Within HSE06, the bismuth manganese oxide BiMn3O8 (#212) is found to have a theoretical smallest valence-to-conduction band separation at the same k-point of 2.02 eV and a theoretical band gap in the presence of spin-orbit coupling of 1.60 eV.
Within HSE06, the copper aluminum chloride CuAlCl5 (#15) is found to have a theoretical smallest valence-to-conduction band separation at the same k-point of 2.51 eV.
Tl2GeTe5 (#127) was studied in HSE06, where its theoretical smallest valence-to-conduction band separation at the same k-point equals 0.19 eV. In experiments on Tl2GeTe5 (P4/mbm), the band gap is 0.17 eV (Seebeck curve shape).
YbSiN2 (#14) was studied in HSE06, where its theoretical smallest valence-to-conduction band separation at the same k-point equals 2.77 eV, its theoretical band gap in the presence of spin-orbit coupling equals 2.20 eV and its theoretical min. direct gap (incl. SOC) equals 2.20 eV.
BaCa4Se5 (C2/m) was studied in HSE06, where its theoretical smallest valence-to-conduction band separation at the same k-point equals 3.40 eV, its theoretical band gap in the presence of spin-orbit coupling equals 2.70 eV and its theoretical min. direct gap (incl. SOC) equals 3.30 eV.
ordered Sr0.5Ca0.5MnO3 (#121) was studied in HSE06, where its theoretical smallest valence-to-conduction band separation at the same k-point equals 2.13 eV.
Within HSE06, GdDyO2(OH)2 (#6) (remark: 4f levels left out) is found to have a theoretical smallest valence-to-conduction band separation at the same k-point of 5.64 eV.
Within HSE06, Li2C2N8·2H2O (#2) is found to have a theoretical smallest valence-to-conduction band separation at the same k-point of 5.77 eV and a theoretical band gap in the presence of spin-orbit coupling of 5.55 eV.
the sodium barium silver antimonide Na2BaAg2Sb2 (#166) was studied in HSE06, where its theoretical smallest valence-to-conduction band separation at the same k-point equals 0.79 eV, its theoretical band gap in the presence of spin-orbit coupling equals 0.12 eV and its theoretical min. direct gap (incl. SOC) equals 0.62 eV.
Within HSE06, Sr3SeO6 (P21/c) is found to have a theoretical smallest valence-to-conduction band separation at the same k-point of 4.82 eV and a theoretical band gap in the presence of spin-orbit coupling of 4.75 eV.
Within HSE06, PbHfSi2O7 (C2) is found to have a theoretical smallest valence-to-conduction band separation at the same k-point of 4.94 eV, a theoretical band gap in the presence of spin-orbit coupling of 4.59 eV and a theoretical min. direct gap (incl. SOC) of 4.59 eV.
AlSiP3 (#62) was studied in GW (G0W0@r2SCAN), where its theoretical smallest valence-to-conduction band separation at the same k-point equals 1.99 eV, its quasiparticle weight at the valence band maximum equals 0.77 and its spectral weight of the quasiparticle peak at the CBM equals 0.79.